Simulation summary

| compound | space group | case | theory | remark | result |
|---|---|---|---|---|---|
| Al(N(CH3)2)3 adsorbed on Al/Sc-terminated Al3Sc(111) precovered with 2.0 Me-amd per nm² | - | 2.03 nm² cell, Me-amd: N,N'-dimethylacetamidinate | rev-vdW-DF2 | - | minimum Al(ads)-Al(surf) bond distance 2.76 Å; nearest-neighbour Al_ads–Sc_surf distance 2.96 Å; nearest-neighbour N_ads–Sc_surf distance 2.42 Å; nearest-neighbour N_ads–Al_surf distance 2.07 Å; r<sub>max</sub>(Al–N), adsorbate-internal bonds 1.95 Å; r<sub>max</sub>(C–N), adsorbate-internal bonds 1.47 Å |
| diamond cubic Si | - | Ni-B pair (Ni<sub>i</sub>–B<sub>Si</sub>), charge 0, spin 1/2, about Cs symmetry, nucleus: Si with 4 Si at 2.35 to 2.37 Å, 4.68 Å from the atom with the most spin | HSE06 | the isotropic part lacks core polarization | weakest principal silicon-29 hyperfine coupling -10.1 MHz; ²⁹Si principal hyperfine coupling constant (intermediate in magnitude) -10.5 MHz; ²⁹Si HF tensor principal value A<sub>ii</sub> (largest in magnitude) -16.7 MHz |
| monoclinic-phase HfO<sub>2</sub> (-111), bare prior to replacing O with 2 Cl (0.8 per square nanometre) | - | recoil ejection of HfCl from the surface, Hf at z<sub>top</sub> − 2.45 Å (z<sub>top</sub> = highest atom), HfCl kicked as one unit along the outward normal with its shared ligands, bonded to the surface via 6 Hf-O and 1 Cl-Hf, A = 1.31 nm², T = 0 K, 19.76 eV recoil, single trajectory, fragment = kicked atoms + ligands that went with them − any that came off | r2SCAN molecular dynamics | - | local magnetic moment of the ejected fragment (atomic spheres) at 13.88 fs 0.00 μB; local magnetic moment of the ejected fragment (atomic spheres) at 25.47 fs 0.00 μB; local magnetic moment of the ejected fragment (atomic spheres) at 40.42 fs 0.00 μB; local magnetic moment of the ejected fragment (atomic spheres) at 56.65 fs 0.00 μB; local magnetic moment of the ejected fragment (atomic spheres) at 73.54 fs 0.00 μB; local magnetic moment of the ejected fragment (atomic spheres) at 93.47 fs 0.00 μB |
| non-crystalline In-Zn oxide of metal composition In:Zn = 2:1 | - | O atom (bonded to 3 In and 1 Zn; 3.40 Å from the defect) at interstitial H (charge -1; as a hydroxyl; nearest metals Zn at 2.4 Å, Zn at 2.5 Å, In at 2.7 Å, In at 2.8 Å and In at 3.0 Å) | r2SCAN | such values missed their lab check; a learned potential made the glass; metals trap two of the electrons, and in HSE06 such forms are almost never as stable as charge +1; includes a lasting rearrangement of the glass | ¹⁷O quadrupole coupling constant (C_Q) 2.69 MHz; EFG asymmetry parameter η 0.86 |
| alpha-Al<sub>2</sub>O<sub>3</sub> | R-3c, rhombohedral | Zn-N pair (Zn<sub>Al</sub>–N<sub>O</sub>), charge -1, spin 1/2, about C1 symmetry, nucleus: Al with 5 O at 1.89 to 1.95 Å and 1 N at 1.94 Å, 1.94 Å from the atom with the most spin | PBEsol on HSE06 geometries | - | aluminum-27 nuclear quadrupole coupling eQV_zz/h -5.70 MHz; N↑ − N↓ in the atom's Voronoi cell -0.001 electrons |
| ligand dissociation step AlH<sub>2</sub>(Me-amd)(ad) → AlH<sub>2</sub>(ad) + Me-amd(ad) on cobalt (0001) | - | Me-amd: N,N'-dimethylacetamidinate | harmonic transition-state theory on rev-vdW-DF2 | this method missed its lab check on barriers; only an estimate, as no saddle converged; a reactant or product has no intact minimum; further bonds break past the saddle | log10 k<sub>f</sub>(200 °C) in s⁻¹ 0.1; log10 k<sub>f</sub>(300 °C) in s⁻¹ 2.4; log10 k<sub>f</sub>(400 °C) in s⁻¹ 4.0; log10 of the reaction probability per gas-surface collision at 300 °C 0.0 |
| V_Si near the SiO<sub>2</sub>/Si<sub>0.75</sub>Ge<sub>0.25</sub>(110) interface (Si<sub>0.75</sub>Ge<sub>0.25</sub> pseudomorphic to Si) | - | 0.8 Å from interface 2 toward the Si<sub>0.75</sub>Ge<sub>0.25</sub> interior, site neighbours 1 O + 3 Si, Fermi level at the valence-band edge of Si<sub>0.75</sub>Ge<sub>0.25</sub>, relative to elemental Si | HISS | one site in one model; includes a wider rearrangement of the stack; not checked against measurements | E^f (q = -1) 3.76 eV |
| HfO<sub>2</sub>:Sn (Pca2₁, Sn on 6.25% of cation sites) | - | ε<sub>biax</sub> = 0%, (001) film, one Hf<sub>30</sub>Sn<sub>2</sub>O<sub>64</sub> SQS, monodomain, axes: 1 long, 3 along P (P = 0 in fluorite) | LDA | not checked against measurements | d<sub>33</sub>,f along the film normal -4.01 pm/V |
| C dangling bond (backed by three C) near the SiO<sub>2</sub>/diamond(111) interface | - | 0.9 Å into the diamond from interface 1 | HSE06 | one site in one model; this method failed its lab check on Si and SiC | vertical level above valence band of diamond (charge 0 to -1) 3.51 eV; E<sub>rel</sub> (q: 0 → -1, after the vertical transition) 0.32 eV; vertical level above valence band of diamond (charge -1 to 0) 2.83 eV; E<sub>rel</sub> (q: -1 → 0, after the vertical transition) 0.36 eV; ΔQ between the relaxed geometries of charge states 0 and -1 0.7 amu^½ Å |
| bare β-Ga2O3(010) | - | O atom (in ClMoO2; bonded to Mo) of reacted MoO2Cl2 (split into ClMoO2 (on Ga and O) and Cl (on Ga)), coverage 0.73 per nm² | r2SCAN ΔSCF on r2SCAN+rVV10 geometries | its lab check passed, but had no case like this; the surface is metastable, as it has a lower form; other products may be lower | O 1s BE shift from the substrate line (initial-state part only) 1.04 eV |
| cluster of 3 bismuth atoms on an octahedrally coordinated (1T) PtSe<sub>2</sub> monolayer | - | prior to any reaction with the substrate | r2SCAN+rVV10 | this method missed its lab check | total energy difference, heaped or upright configuration minus flat-lying configuration 0.86 eV |
| wurtzite GaN | - | vacancy-Mn pair (Va<sub>Ga</sub>–Mn<sub>Ga</sub>), charge 0, spin 5/2, about Cs symmetry, nucleus: N with 1 Mn at 1.72 Å and 2 Ga at 1.95 Å, 1.72 Å from the atom with the most spin | PBEsol on HSE06 geometries | may be spin-contaminated; not a gapped ground state in this method | isotropic hyperfine parameter A<sub>iso</sub> of ¹⁴N -2.46 MHz; ¹⁴N anisotropic hyperfine constant b (A∥ = a + 2b) -0.87 MHz; quadrupolar coupling constant C<sub>Q</sub> for nitrogen-14 -0.54 MHz; N↑ − N↓ in the atom's Voronoi cell -0.077 electrons |